First-principles data

According to rev-vdW-DF2//r2SCAN+rVV10, TaCl5 on 1L h-BN, free-standing (intact molecule, surface coverage 0.74 nm^-2) (remark: not checked against measurements) has an adsorption energy (negative if bound) of -0.42 eV.
At the transition-state theory on r2SCAN+rVV10 level, the reaction N-H* + HfCl4 → N-HfCl3* + HCl on a-Si3N4 slab terminated by NH2 (4.3 nm⁻²) and NH (4.3 nm⁻²) (lateral cell area 1.16 nm², under 10 Pa of gas) (remark: this method missed its lab check on sticking probabilities; its edge-sharing tetrahedra may be unusually reactive; one patch of a glass that a learned potential made; the slab has a lower form) shows a Arrhenius activation energy of the reaction from the adsorbed state (250 °C) of 0.66 eV, a log10 of the prefactor of the reaction from the adsorbed state in s⁻¹ (250 °C) of 12.0, a log10 of the rate constant of the reaction from the adsorbed state in s⁻¹ (250 °C) of 5.7, a log10 of the reverse rate constant in s⁻¹ (250 °C) of 12.5 and a log10 of the reaction probability per collision (250 °C) of 0.0.
At the harmonic transition-state theory on optB88-vdW//rev-vdW-DF2 level, the H-transfer step from adsorbed CH3OH to the Mo(321) surface, CH3OH* → CH3O* + H* (remark: the same calculation in rev-vdW-DF2 missed its lab check on barriers) shows a log10 of the forward rate constant in s⁻¹ (200 °C) of 11.5, a log10 of the forward rate constant in s⁻¹ (300 °C) of 11.8, a log10 of the forward rate constant in s⁻¹ (400 °C) of 12.0, a log10 of the backward rate constant in s⁻¹ (300 °C, per site at unit coverages) of -4.6 and a log10 of the reaction probability per collision from the gas (300 °C) of 0.0.
At the r²SCAN level, an O atom (bonded to 1 In, 1 Ga and 1 Zn; 2.28 Å from the defect) at interstitial H (charge -1; as a hydroxyl; nearest metals Ga at 2.5 Å, Ga at 2.6 Å, In at 2.8 Å, Ga at 3.1 Å and Ga at 3.1 Å) in amorphous indium gallium zinc oxide with an atomic ratio of In:Ga:Zn = 2:1:1 (remark: such values missed their lab check; a learned potential made the glass; it may ionize in a larger cell; metals trap two of the electrons, and in HSE06 such forms are almost never as stable as charge +1; includes a lasting rearrangement of the glass) shows a quadrupole coupling C_Q of ¹⁷O of 5.19 MHz and a field-gradient asymmetry η of 0.55.
According to B2GP-PLYP-D3(BJ)//ωB97X-D3(BJ), the removal of NiPr2 from gaseous InCl2(NiPr2) to leave InCl2 (remark: not checked against measurements) has a bond dissociation energy at 0 K of 2.51 eV.
According to scalar-relativistic r2SCAN, the copper–bismuth neutral-atom pair in isolation (energetically most favorable electronic state identified) has an energy of the next electron configuration found above the lowest (1.4 Å apart) of 0.52 eV and an energy of the next electron configuration found above the lowest (1.5 Å apart) of 0.97 eV.
According to r2SCAN+rVV10, a gain peak (mostly the Si-H stretch of SiH2 bonded to Cl and Ge) in the infrared difference spectrum (after less before, reacting groups only, field normal to the surface, 20 cm-1 line width) of the step SiH2Cl2(g) → SiH2Cl* + Cl* (at neighbouring atoms of two dimers in one row (bare Ge and bare Ge)) on otherwise H-covered Si(001)-2×1 (2.4 nm² cell) (remark: the product may have lower forms) has a harmonic wavenumber of 2217 cm-1.
At the PBE0-D3(BJ)//ωB97X-D3(BJ) level, the reaction TiCl(NH2)2(g) + e⁻ → TiCl(NH2)⁺(g) + NH2(g) + 2e⁻ (remark: not checked against measurements) shows a thermochemical threshold energy at 0 K of 11.09 eV.